Q: What does PBE give for a neutral fluorine vacancy in B1 rubidium fluoride (supercell of 32 atoms)?
A: The total magnetization of the cell is 1 μ_B and the largest local magnetic moment (spin contribution) is 0.016 μ_B.

Task: estimate the PBE+D3(BJ) result for a carbon dopant on a nitrogen site in germanium nitride (Ge3N4) (I-43d) (1 of 16 replaced).
Answer: total magnetization of the cell 1 μ_B and largest local magnetic moment (spin contribution) 0.760 μ_B

Q: What does r²SCAN give for a bismuth dopant on a tellurium site (next to 1 Cd and 3 Mg) in MgCd3ZnTe5 (Cm) (1 of 15 replaced)?
A: The total magnetization of the cell is 1 μ_B and the largest local magnetic moment (spin contribution) is 0.427 μ_B.

Q: What does PBE give for a lead dopant on an antimony site in NaSb3F10 (P63) (1 of 6 replaced) (remark: doubtful)?
A: The total magnetization of the cell is 1 μ_B.

Q: What does PBE give for a neutral P vacancy in marcasite-type FeP2 (Pnnm) (24-atom cell)?
A: The total magnetization of the cell is 0.985 μ_B and the largest local magnetic moment (spin contribution) is 0.233 μ_B.

Q: What does r²SCAN give for N substituting for O (4-fold site) in HfO2 (Pbca) (1 in 32)?
A: The total magnetization of the cell is 1 μ_B and the largest local magnetic moment (spin contribution) is 0.584 μ_B.

Task: estimate the PBE result for N substituting for O in Li8HfO6 (R-3) (16.7% N).
Answer: total magnetization of the cell 1 μ_B and largest local magnetic moment (spin contribution) 0.505 μ_B

Task: estimate the PBE result for a neutral N vacancy (site 3 of 8) in GaAl7N8 (Pm) (32-atom cell) (remark: doubtful).
Answer: total magnetization of the cell 0.500 μ_B and largest local magnetic moment (spin contribution) 0.029 μ_B

Task: estimate the SCAN result for a neutral Fe vacancy in Sc2BiFeO6 (R3) (40-atom cell).
Answer: total magnetization of the cell 14 μ_B and largest local magnetic moment (spin contribution) 3.997 μ_B

Task: estimate the WC result for a phosphorus dopant on a sulfur site in sodium chromium disulfide (NaCrS2) (R-3m) (1-in-14 doping, with -3% equibiaxial strain parallel to (0001)).
Answer: total magnetization of the cell 20 μ_B and largest local magnetic moment (spin contribution) 2.956 μ_B

Q: What does PBE+D3(BJ) give for As substituting for Te (next to 3 Mo) in WMoS3Te (P3m1) (16.7% As) (remark: doubtful: the k-mesh, or the interpolation on it, may be too coarse)?
A: The total magnetization of the cell is 0.375 μ_B and the largest local magnetic moment (spin contribution) is 0.068 μ_B.

Q: What does PBE+D3 give for a neutral aluminum vacancy (next to 3 As and 1 P) in Al2PAs (R3m) (+1% biaxial strain in the (0001) plane (cubic {111}), 64-atom supercell) (remark: doubtful: the moment doesn't fit the electron count, so bands are partly filled on this k-mesh)?
A: The total magnetization of the cell is 1.495 μ_B and the largest local magnetic moment (spin contribution) is 0.165 μ_B.

Task: estimate the PBEsol result for a phosphorus dopant on a vanadium site in MgVCrO4 (Imma) (1 of 4 replaced).
Answer: total magnetization of the cell 4 μ_B and largest local magnetic moment (spin contribution) 2.518 μ_B

Q: What does PBEsol give for a neutral germanium vacancy (site 3 of 5) in SiGe5N8 (Pm) (supercell of 28 atoms) (remark: doubtful: the cell isn't fully relaxed)?
A: The total magnetization of the cell is 3.722 μ_B and the largest local magnetic moment (spin contribution) is 0.701 μ_B.

Task: estimate the r²SCAN result for a neutral nitrogen vacancy (next to 2 Al and 2 B) in AlBN2 (Pmc21) (supercell of 64 atoms).
Answer: total magnetization of the cell 1 μ_B and largest local magnetic moment (spin contribution) 0.072 μ_B

Task: estimate the LDA result for a neutral B vacancy in a sheet of BN (32-atom cell).
Answer: total magnetization of the cell 3 μ_B and largest local magnetic moment (spin contribution) 0.808 μ_B

Q: What does PBE give for a neutral Zn vacancy (site 6 of 7) in MgZn7O8 (P3m1) (48-atom cell) (remark: doubtful: the moment doesn't fit the electron count, so bands are partly filled on this k-mesh)?
A: The total magnetization of the cell is 1.683 μ_B and the largest local magnetic moment (spin contribution) is 0.302 μ_B.

Task: estimate the PBEsol result for a zirconium dopant on a lanthanum site (site 3 of 3) in La3ScO6 (R3) (1 of 9 replaced).
Answer: total magnetization of the cell 1 μ_B and largest local magnetic moment (spin contribution) 0.342 μ_B

Q: What does PBEsol give for In substituting for Si in Zn2SiO4 (I-42d) (1 in 4)?
A: The total magnetization of the cell is 1 μ_B and the largest local magnetic moment (spin contribution) is 0.121 μ_B.

Q: What does PBEsol give for a neutral copper vacancy in Cu2GaAlO4 (C2/m) (+2.4% biaxial strain in the (10-10) plane, 32-atom supercell) (remark: doubtful)?
A: The total magnetization of the cell is 1 μ_B.

Task: estimate the r²SCAN result for a neutral gallium-on-antimony antisite (next to 3 Al and 1 Ga) in GaAlSb2 (R3m) (supercell of 28 atoms) (remark: doubtful).
Answer: total magnetization of the cell 0.288 μ_B and largest local magnetic moment (spin contribution) 0.033 μ_B

Task: estimate the PBE+D3(BJ)+U result for a copper dopant on a zinc site in zinc antimonite (ZnSb2O4) (P42/mbc) (1 of 4 replaced).
Answer: total magnetization of the cell 1 μ_B and largest local magnetic moment (spin contribution) 0.690 μ_B

Task: estimate the HSE06 result for a mercury dopant on a gallium site (site 3 of 4) in Ga4Te2SeS (P3m1) (dopant: Hg, 6.25%) (remark: doubtful).
Answer: total magnetization of the cell 0.500 μ_B and largest local magnetic moment (spin contribution) 0.054 μ_B

Task: estimate the MS2 result for a neutral iron vacancy in FeTeSe (Pmn21) (supercell of 24 atoms) (remark: doubtful: the moment doesn't fit the electron count, so bands are partly filled on this k-mesh).
Answer: total magnetization of the cell 1.846 μ_B and largest local magnetic moment (spin contribution) 0.473 μ_B